DFT (PBEsol) predicts that PbHg3Te4 [Amm2] (Imm2 order) has a volume per atom of 37.4 A^3/atom. PBE0-1/3 predicts that SrBiFeNbO6 [R3] (-2.25% biaxial strain in the (0001) plane) has a calculated E_gap of 3.63 eV.